the reaction Al(CH3CH(CH2)CH3)3* → Al(CH3CH(CH2)CH3)2* + CH3CH(CH2)CH3* on Al/Sc-terminated Al3Sc(111) precovered with 15.3 Al per nm², 2.03 nm² cell; optB88-vdW//rev-vdW-DF2 (remark: the same calculation in rev-vdW-DF2 missed its lab check on clean surfaces' barriers; the surface itself rearranges; an adsorbed state may be short-lived; the layer rearranges into a higher form than its reference, and a lower one may exist; no saddle, as the path falls straight to the products; the top lies below the separated reactants or products); energy barrier of the proposed pathway from the adsorbed reactant -0.15 eV
substitutional carbon (C_O) near the interface in an amorphous HfO₂-on-In₃GaZn₂O₈ stack, both layers amorphous, 6.4 Å from interface 2 on the amorphous In₃GaZn₂O₈ side; HISS (remark: one site in one model; a metastable level in HSE06; the glass itself may hold the carrier; includes a wider rearrangement of the stack; the same calculation in HSE06 missed its lab check); (+5/+4) charge transition level above the a-In₃GaZn₂O₈ VBM 0.69 eV
In-Ga-O in the amorphous phase (In:Ga at. ratio 3:1), Ga atom (neighbours O at 1.86, 1.88, 1.90, 2.00 and 2.15 Å; nearest metal Ga at 2.96 Å; 2.19 Å from the defect) at an O vacancy (charge +2; the missing O was bonded to 3 In and 1 Ga; nearest metals In at 2.0 Å, In at 2.0 Å, Ga at 2.2 Å, In at 2.6 Å and Ga at 3.7 Å); HSE06 on r²SCAN geometries (remark: such values missed their lab check; a learned potential made the glass; the sign means little, as η is near 1); ⁷¹Ga quadrupolar coupling constant C_Q 13.7 MHz; electric field gradient asymmetry parameter 0.97
TiO2 (P42/mnm), cleavage on the (111) plane, rutile-type structure, a corrugated cut whose sides interlock by 0.24 Å, with O outermost on both sides; r²SCAN (remark: this cut was chosen for its relaxed work, and a flat one may break fewer bonds); tensile stress across the cleavage plane when rigidly opened by 1.05 Å 30.6 GPa; tensile stress across the cleavage plane when rigidly opened by 1.4 Å 21.9 GPa; tensile stress across the cleavage plane when rigidly opened by 1.9 Å 12.7 GPa; tensile stress across the cleavage plane when rigidly opened by 2.6 Å 5.37 GPa; tensile stress across the cleavage plane when rigidly opened by 3.6 Å 1.33 GPa
monoclinic HfO₂, substitutional C impurity at the O site complexed with a substitutional Nb impurity at the Hf site, -1 charge state, on the oxygen site with 4 hafnium neighbors between 2.14 and 2.25 Å; r²SCAN; net Bader charge of one oxygen atom located 4.7 Å from the centre of the defect -1.30 e; net Bader charge of one oxygen atom located 5.0 Å from the centre of the defect -1.30 e
a-In-Sn-Zn-O (In:Sn:Zn = 4:1:1) containing an H_i defect, charge +1, hydroxyl O bonded to Zn at 2.12 Å and In at 2.17 and 2.26 Å, next O at 2.57 Å from H; r²SCAN (remark: a learned potential made the glass; this method's wavenumbers just missed their lab check); O-H stretching mode frequency (harmonic) 3699 cm-1; d_O-H 0.968 Å; QTAIM charge of H 0.57 e
diamond cubic Si (Fd3̄m, cubic), substitutional Pt dopant complexed with a substitutional S dopant, charge +1, spin 1/2, about C1 symmetry, nucleus: Si with 4 Si at 2.35 to 2.37 Å, 3.86 Å from the atom with the most spin, mean of 2 alike; HSE (remark: the isotropic part lacks core polarization); ²⁹Si A-tensor principal component of least magnitude -30.9 MHz; ²⁹Si hyperfine parameter A_2 (principal values ordered by magnitude) -32.3 MHz; largest-magnitude principal value of the ²⁹Si hyperfine tensor -45.8 MHz
diamond-cubic Ge (Fd3̄m, cubic), vacancy complexed with an interstitial O atom, total magnetic moment 1 μB for q = -1 and 0 μB for q = -2; HSE (remark: such values missed their lab check); ΔE_rel at q = -1, initial geometry q = -2 0.14 eV; Huang–Rhys factor S for relaxation in charge state -1 from the geometry of charge state -2 11; effective phonon energy ħΩ in charge state -1, along the -1/-2 configuration coordinate 12 meV; ΔE_rel at q = -2, initial geometry q = -1 0.13 eV; Huang–Rhys factor S for relaxation in charge state -2 from the geometry of charge state -1 11; effective phonon energy ħΩ in charge state -2, along the -1/-2 configuration coordinate 12 meV
IrO₂ (iridium oxide) (P4₂/mnm, tetragonal), interstitial C diffusion, at rest C takes a site of O and pushes that atom out, at the highest saddle for diffusion along [001], C next to 2 O; r²SCAN (remark: rough, from a coarse k-mesh); trace of the relaxation volume tensor 11.1 Å^3
α-quartz SiO2 (P3221), As on Si's site next to C on O's site, net spin 0 μB at charge -1 and 1 μB at charge -2, in a metastable form at charge -1; DD-r²SCAN (remark: it has rearranged away from the named sites; one charge is never the lowest (negative U); the pair isn't bound at some charges; such barriers missed their lab check, and real ones can be far lower); classical barrier to electron trapping by the defect in charge state -1, from configuration-coordinate curves 0.24 eV
free-standing HfO₂ slab (parent phase: monoclinic P21/c, orientation: (001), cation layers: 6), p(2×1), clean surfaces, 1 substitutional Al at Hf sites with 1 F at O sites per 53 Å² cell, dopants in the second cation layer from the surface; PBEsol on r²SCAN+rVV10 geometries (remark: not checked against measurements); doping energy per Al atom with corundum Al2O3 and HF as reservoirs, forming monoclinic HfO₂ and H₂O 0.002 eV per Al; doping-induced change in the vacuum level difference (dopant-side surface minus opposite surface) 0.01 eV
aqueous wet-etch step in which water breaks the Si-F bond of the post-halogen-etch silicon model cluster Si(SiH₃)₃-F, 1 extra explicit H2O, pure water with no added etchant, direct, adduct-free; r²SCAN-D4/SMD//B3LYP-D4 (remark: this method missed its lab check); ΔG(separated reactants → reactant complex) at 25 °C 18.4 kJ/mol; free energy of activation for Si–O bond formation with Si–F bond cleavage and 2 hydrogen transfers at 25 °C, measured from the isolated reactants 88.9 kJ/mol; ΔG of the product complex vs. separated reactants (25 °C) 27.3 kJ/mol